formula, symmetry, case, theory, remark, result
thermal ALD of RuAl on Al/Ru-terminated RuAl(110) using Ru(acac)3 followed by AlH(CH3)2, -, "doses: 10 Pa for 2 s then 100 Pa for 10 s, with 5 s purges, acac: acetylacetonate", a mean-field microkinetic model on optB88-vdW//rev-vdW-DF2 (worse than guessing on published processes), "this model missed its lab check; the precursor already loosens a ligand as it lands; the model has no sink for the precursor's carbon, so any that stays limits growth; the cycles deposit an excess of the co-reactant's metal, with solid C favoured; the co-reactant alone keeps depositing its own metal; not yet steady", net growth per cycle (GPC) of Al at 200 °C 7.8 atoms/nm²; net growth per cycle (GPC) of Ru at 200 °C 0.00 atoms/nm²
amorphous In-Ga-Zn-O (In:Ga:Zn = 1:1:2), -, "Zn atom (bonded to 3 O; to 4 O without the defect; 3.37 Å from the defect) at an O vacancy holding one H (charge -1; as H on metal; the missing O was bonded to 1 In, 1 Ga and 1 Zn; nearest metals Ga at 1.7 Å, In at 2.2 Å, Zn at 2.4 Å, Zn at 3.1 Å and Zn at 3.2 Å)", LAK on r2SCAN geometries, "such values missed their lab check; a learned potential made the glass; it may ionize in a larger cell; metals trap two of the electrons, and in HSE06 such forms are almost never as stable as charge +1", C_Q(⁶⁷Zn) -11.4 MHz
amorphous In-Zn oxide (In:Zn = 5:1), -, "O atom (bonded to 4 In; 3.57 Å from the defect) at interstitial H (charge -1; as a hydroxyl; nearest metals In at 2.4 Å, Zn at 2.5 Å, In at 2.7 Å, In at 2.9 Å and In at 2.9 Å)", HSE06 on r2SCAN geometries, "such values missed their lab check; a learned potential made the glass; it may ionize in a larger cell; metals trap two of the electrons, and in HSE06 such forms are almost never as stable as charge +1", ¹⁷O quadrupolar coupling constant C_Q -2.25 MHz
wurtzite AlN, P63mc, "Ge on Al's site next to Hf on Al's site, in its lowest form at each charge", DD-r2SCAN, not checked against measurements, "relaxation volume for q = -1, E_F at the VBM 15.4 Å³; relaxation volume ΔV_rel of the -1 charge state, Fermi energy at the conduction band edge 8.4 Å³; strain derivative of the defect formation energy, dE_f/dε, for biaxial tension in the (001) plane, q = -1, E_F at the VBM -395 meV/%; minimum ∂E_form/∂ε over orientations, uniaxial tension along [100] with lateral relaxation, charge state -1, Fermi level at E_v -142 meV/%; max ∂E_form/∂ε for [100] uniaxial stress, tension positive, maximum taken over orientations, charge state q = -1, ε_F = VBM -140 meV/%"
bond-breaking step that turns adsorbed SiF2I into adsorbed SiFI plus fluorine adatom on Co/Si-terminated CoSi2(110), -, -, harmonic transition-state theory on rev-vdW-DF2, this method missed its lab check on barriers, "log10(k_f/s⁻¹) at 200 °C 3.7; log10(k_f/s⁻¹) at 300 °C 5.2; log10(k_f/s⁻¹) at 400 °C 6.4; log₁₀(k_−1/s⁻¹), reverse step, per site with θ = 1 for each reacting adsorbate, T = 300 °C 9.6"
monoclinic gallium oxide, -, "H_{i}-Ca_{Ga} associate, charge +1, spin 1/2, on the Ga site with 6 O at a mean 2.00 Å, about C1 symmetry", r2SCAN on HSE06 geometries, -, net spin magnetization summed over all Ca sites 0.00 electrons; net spin magnetization summed over all Ga sites -0.02 electrons; net spin magnetization summed over all H sites 0.00 electrons; net spin magnetization summed over all O sites 1.02 electrons
interstitial hydrogen just below the ruthenium (10-11) surface, -, "the most weakly bound atom of an adsorbed layer of 15.1 H atoms/nm² (10 per cell), with the others left on the surface, most stable site 2.15 to 4.3 Å deep", rev-vdW-DF2, -, "H vib. freq. (fixed host, min. of 3 modes) 805 1/cm; H local vibrational mode (LVM) frequency, middle of three, host frozen 923 1/cm; frequency ν of the stiffest of the three localized H modes with the host held fixed 926 1/cm"
a-In-Zn-O (cation ratio In:Zn = 1:5), -, "O atom (of a hydroxyl; neighbours Zn at 2.01 Å (which has 4 O), Zn at 2.10 Å (4 O), In at 2.15 Å (5 O); H at 0.997 Å; 1.0 Å from the defect) at interstitial H (charge +1; as a hydroxyl; nearest metals Zn at 2.4 Å, Zn at 2.4 Å, Zn at 2.5 Å, Zn at 2.6 Å and Zn at 2.7 Å), 1 eV broadening, energy scale calibrated to ZnO's measured peak", r2SCAN with a full core hole, such values missed their lab check; a learned potential made the glass; includes a lasting rearrangement of the glass, "E_onset (O K-edge, σ = 0.25 Mb) 533.45 eV; intensity-weighted mean energy of the O K-edge absorption (528–548 eV) 539.68 eV; energy of the 1st of 4 peaks in the oxygen K-edge X-ray absorption spectrum 536.5 eV; energy position of oxygen K-edge XANES peak 2 of 4 538.4 eV; O K-edge XAS peak energy E_peak (3rd of 4) 540.2 eV; energy position of peak 4 of 4 in the O K-edge X-ray absorption near-edge structure 544.9 eV"
cubic carbon (C), "Fd-3m, No. 227", "H_{i}-Si_{C} associate, net spin 0 μB at charge +1 and 1 μB at charge 0, in a metastable form at charge +1", HSE06, the pair isn't bound at some charges; such values missed their lab check, "E_rel (q = +1, from the q = 0 geometry) 0.71 eV; E_rel (q = 0, from the q = +1 geometry) 2.08 eV"
(101) surface of α-cristobalite SiO2 with 4.9 Q³ silanols/nm², -, "band of the O-H stretch of weakly hydrogen-bonded OH bonded to Si (the higher in wavenumber of 2 such; 2 modes per cell) at the reacting site after the step O-SiMe3* + AlCl3 → O-AlCl2* + SiMe3Cl (earlier: SiMe3(NMe2) binds at O-H and loses NMe2 as HNMe2), 1.6 nm² cell", r2SCAN+rVV10, such values missed their lab check in r2SCAN+rVV10; the product may have lower forms, harmonic vibrational frequency (intensity-weighted average) 3749 1/cm; ν̃_harm with H replaced by ²H 2731 1/cm
the aqueous oxidation of the Ge-H bond of GeH3-H by H2O2 with HCl, -, "3 further explicit waters, etchant at 1 mol/L, its parts already together, one-step oxidation", ωB97M-V/C-PCM//B3LYP-D4, this method missed its lab check, ΔG of the reactant complex vs. separated reactants (25 °C) 33.4 kJ mol⁻¹; Gibbs energy ΔG of the post-reactive complex relative to the reactants at infinite separation (25 °C) -356.9 kJ mol⁻¹
gas-phase reaction of WCl5 with CH3C(O)OH to form W(CH3C(O)O)Cl4 by proton transfer and HCl elimination, -, -, transition-state theory with Eckart tunneling on PBE0-D3(BJ)//ωB97X-D3(BJ), "the same calculation in ωB97M-V missed its lab check on rates; part of the path wasn't followed, so the barrier may be higher; overstated, as the saddle lies below the reactants; strong spin-orbit coupling is left out", base-10 logarithm of the limiting high-pressure rate constant k_∞ in cm³ molecule⁻¹ s⁻¹ at 100 °C -14.6; base-10 logarithm of the limiting high-pressure rate constant k_∞ in cm³ molecule⁻¹ s⁻¹ at 200 °C -14.5; base-10 logarithm of the limiting high-pressure rate constant k_∞ in cm³ molecule⁻¹ s⁻¹ at 300 °C -14.3; base-10 logarithm of the limiting high-pressure rate constant k_∞ in cm³ molecule⁻¹ s⁻¹ at 400 °C -14.2
surface reaction AlH3I* → AlH3* + I* on aluminum-terminated D023-ZrAl3(110), -, -, rev-vdW-DF2, -, "d_TS(Al-I), breaking bond 3.19 angstrom; magnitude of the imaginary vibrational wavenumber at the saddle point, slab kept rigid 33 1/cm; net atomic Bader charges summed over the adsorbate in the transition state -1.80 e; zero-point energy correction to the forward activation energy -0.02 eV"
a-In-Zn-O (cation ratio In:Zn = 1:2), -, "O atom (bonded to 1 In and 3 Zn; 3.02 Å from the defect) at interstitial H (charge -1; as H on metal; nearest metals Zn at 1.6 Å, Zn at 1.7 Å, Zn at 3.2 Å, Zn at 3.2 Å and Zn at 3.2 Å)", r2SCAN, "not checked against measurements; a learned potential made the glass; usually not the lowest form at this charge; without the cell's charged background, about 0.2 eV higher per unit of positive charge; with the core hole its sign may differ", initial-state oxygen 1s core-electron binding energy minus its mean value in the film without defects -0.12 eV; initial-state ΔBE(O 1s) vs. the same atom without the defect -0.17 eV
GeO2 on Ge(001), -, "Ge atom (bonded to 1 F at 1.73 Å, 1 O at 1.74 Å and 2 Ge at 2.43 to 2.47 Å; bonded to the added F; 0.9 Å into the Ge from the interface) at a Ge dangling bond (backed by two Ge and one O) with added F (charge 0; 0.1 Å into the Ge from the interface) in a stack", PBEsol ΔSCF on HSE06 geometries, atoms' shifts narrowly missed their lab check; one small model of the interface, "Ge 2p binding energy minus its mean over interior atoms of the germanium without the defect 0.78 eV; initial-state Ge 2p CLS vs. the mean line of the defect-free Ge interior 0.12 eV; ΔBE(Ge 2p), final-state term, w.r.t. mean line inside defect-free Ge 0.66 eV"
"detachment of the cod ligand from adsorbed Pt(cod), leaving adsorbed Pt and adsorbed cod, on Pt(111)", -, "cod: 1,5-cyclooctadiene", harmonic transition-state theory on r2SCAN+rVV10//rev-vdW-DF2, the same calculation in rev-vdW-DF2 missed its lab check on barriers; a much lower path may exist; DFT didn't follow the whole path, "log10(k_f/s⁻¹) at 200 °C -9.3; log10(k_f/s⁻¹) at 300 °C -5.7; log10(k_f/s⁻¹) at 400 °C -3.1; log₁₀(k_−1/s⁻¹), reverse step, per site with θ = 1 for each reacting adsorbate, T = 300 °C 3.1"
the aqueous cleavage of the Si-N bond of SiF3-N(CH3)SiH3 (a cluster model of SiCN) by OH⁻, -, "3 further explicit waters, etchant at 1 mol/L, associative path", ωB97M-V/SMD//B3LYP-D4, this method missed its lab check, Gibbs energy ΔG of the post-reactive complex relative to the reactants at infinite separation (25 °C) -99.3 kJ mol⁻¹
intermediate in the aqueous cleavage of the Si-O bond of Si(OH)3-OB(OH)2 (a cluster model of borosilicate glass) by F⁻ with NH4⁺, -, "3 further explicit waters, etchant at 1 mol/L, its parts already together, associative path; at this point: adduct", B3LYP-D4/C-PCM, -, distance between the central Si and the leaving O 1.730 angstrom; interatomic distance between Si and F in the new bond 1.752 angstrom; ∠(new ligand–central atom–leaving group) 178 degrees
O2* → 2 O* on Cp-precovered Ir(211) (1.6 Cp/nm²), -, 1.82 nm² cell, harmonic transition-state theory on RPBE//rev-vdW-DF2, any barrier to entering the layer is left out, log10 of the unblocked reaction probability per gas-surface encounter at 300 °C (no blocking by the layer) 0.0
Ta(110) (clean surface), -, "O atom (bonded to C, and to 3 Ta of the surface; one of 4 alike) of intact adsorbed Mo(CO)6, coverage 0.81 per nm²", r2SCAN on r2SCAN+rVV10 geometries, -, "initial-state Bader charge of O (no core hole) -1.21 e; Q_Bader of O (final state, incl. core-hole charge) -0.78 e; extra electrons in the adsorbate's Bader volumes with the core hole relative to the ground state (overestimate of charge transfer) 0.73"
bond-breaking step that turns adsorbed CH3O into adsorbed HCHO plus hydrogen adatom on Hf/N-terminated HfN(100), -, -, harmonic transition-state theory on RPBE//rev-vdW-DF2, -, "log10(k_f/s⁻¹) at 200 °C -2.6; log10(k_f/s⁻¹) at 300 °C -0.1; log10(k_f/s⁻¹) at 400 °C 1.7; log₁₀(k_−1/s⁻¹), reverse step, per site with θ = 1 for each reacting adsorbate, T = 300 °C 3.5"
"OH-terminated m-HfO2(-111) (terminal OH: 2.3 nm⁻², bridging OH: 2.3 nm⁻²)", -, "surface Hf atom (bonded to 6 O, and to O of the adsorbate; 1.6 Å below the adsorbate-free surface's top heavy atom) beside the adsorbed product of the step O-H* + O-Ga(OH)2* → (O)2Ga(OH)* + H2O (earlier: GaMe3 binds at O-H and loses Me as CH4, then H2O replaces the grafted group's Me with OH, releasing CH4 (twice)), coverage 0.76 per nm²", PBEsol ΔSCF on r2SCAN+rVV10 geometries, "its lab check passed, but had no case like this; its calibration, in a metal, may not carry over; the product may have lower forms; less sure for a transition metal in a compound", "Hf 4f7/2 binding energy (referenced to the vacuum level of the adsorbate-free surface, calibrated to one measured line) 21.23 eV"
Zn2SiO4 with an amorphous structure, -, "reaction Zn-O + H2 → Zn-H + H-O of one molecule with one Zn-O bond, at one 3.36 Å bond picked for a low transition state, with the attacked Zn bonded to 3 O, and the leaving O to 1 Si and 2 Zn at angles of 65°, 113° and 139° to the bond", transition-state theory on r2SCAN+rVV10, not checked against measurements; a learned potential made the glass; other bonds change too; may be several orders of magnitude too high; the search is unsure in glasses with a metal; reducing the cations instead may be far more favourable; the attacked bond doesn't fully break; a higher saddle may lie on the way; counted from a lower form of the glass; no tunnelling or back reaction, "log10 per-bond rate (s⁻¹, equilibrated with 1 bar of gas, 25 °C) 5.9"
GaAs, F-43m, "interstitial O at the Ga core of the Frank partial of vacancy type, Burgers vector 1/3⟨111⟩, line along ⟨110⟩, fault plane (111), lowest core structure found, one defect per 16.0 Å of line", r2SCAN, -, "O nearest-neighbour distance at the dislocation core (q = 0) 1.83 angstrom; Loewdin partial charge of the oxygen atom at the dislocation core, for overall defect charge 0 -0.70 e; distance of the lowest-energy site from the dislocation core centre, charge state 0 1.7 angstrom; Voronoi excess volume, before segregation, of its most favourable core site at charge 0 3.1 %"